First-principles data

monoclinic HfS3 (P21/m), Zn on the Hf site (Zn_Hf), site fraction 1/12 | r²SCAN+D3(BJ)-ATM | energy of substitution: 5.88 eV
tetragonal CoTa2 (I4/mcm), Ge on the Ta site (Ge_Ta), site fraction 1/16 | r²SCAN+rVV10 | energy of substitution: 0.53 eV
La2Rh3Ni (R-3m), Co substituting for Rh, 1 in 12 | PET-OMat-S (machine-learned potential) | energy of substitution: 1.01 eV
G-phase Al16Ni7Ti6, Sn on the Al site (Sn_Al) (12-fold site), site fraction 1/16 | MACE-MPA-0 (machine-learned potential) | energy of substitution: 1.31 eV
monoclinic Cd5S6Zn (Pm), Li on the Cd site (Li_Cd) (site 1 of 5), site fraction 1/20 | r²SCAN | energy of substitution: 0.33 eV
Chevrel-phase Mo6S8Tl, Se on the S site (Se_S) (3-fold site), site fraction 1/16 | rSCAN (remark: doubtful: it includes the strain energy of another functional's geometry) | energy of substitution: 0.55 eV
rhombohedral AlO6ScY2 (R-3), Ca on the Sc site (Ca_Sc), site fraction 1/4 | SevenNet-l3i5 (machine-learned potential) | energy of substitution: 3.62 eV
monoclinic AsGa2N (Pm), P on the N site (P_N) (site 3 of 3), site fraction 1/6 | SevenNet-0 (machine-learned potential) (remark: doubtful: the reference from which the result counts may be unsound) | energy of substitution: -0.73 eV